First-principles data

a near-interface V_N–F defect in the Al2O3/GaN(0001) stack (Al2O3/GaN interface 2, nitrogen-polar (000-1) orientation of the GaN, 6.2 Å into the GaN) was studied in TASK (remark: one site in one model; the same calculation in HSE06 missed its lab check), where its energy of the +2/0 transition level relative to the valence-band edge of GaN equals 2.33 eV.